Crystal  Case  Functional  Remark  Result
adsorbate-free AlN(10-10)  ordered monolayer of the thiol C6H5F9S (R-SH → RS* + H*, R = 1H,1H,2H,2H-perfluorohexyl, H* on a surface anion), molecules packed at 2.59 per nm², 2 to a cell  BEEF-vdW on rev-vdW-DF2 geometries  not checked against measurements  ΔE_rxn per molecule (vs uncoated surface + gas, negative if favourable) -3.21 eV
bare (001) surface of the monoclinic polymorph of ZrO2  ordered monolayer of the phosphonic acid C12H27O3P (R-PO(OH)2 → RPO3H* + H*, R = dodecyl, H* on a surface anion), molecules packed at 2.48 per nm², 2 to a cell  rev-vdW-DF2  not checked against measurements; the surface may rebuild to a lower form; protons moved, so the layer isn't quite the equation's product; includes a rearrangement of the surface  ΔE_rxn per molecule (vs uncoated surface + gas, negative if favourable) -4.39 eV; area-normalized reaction energy with respect to the uncoated substrate and the vapor (negative values favorable) -10.9 eV/nm²
bare rutile TiO2(110)  ordered monolayer of the carboxylic acid C3H6O2 (R-COOH → RCOO* + H*, R = ethyl, H* on a surface anion), 5.23 molecules per nm², 2 per cell  optB88-vdW on rev-vdW-DF2 geometries  not checked against measurements; sensitive to the slab's thickness; not every molecule is bonded to the surface; protons moved, so the layer isn't quite the equation's product  ΔE_rxn per molecule (vs uncoated surface + gas, negative if favourable) -1.63 eV
(111) face of bare silver  ordered monolayer of the carboxylic acid C13H23F3O2 (R-COOH → RCOO* + ½ H2, R = 12,12,12-trifluorododecyl), molecules packed at 4.63 per nm², 1 to a cell  r²SCAN+rVV10 on rev-vdW-DF2 geometries  not checked against measurements  ΔE_rxn per molecule (vs uncoated surface + gas, negative if favourable) -1.47 eV; work function of the surface without the monolayer 4.53 eV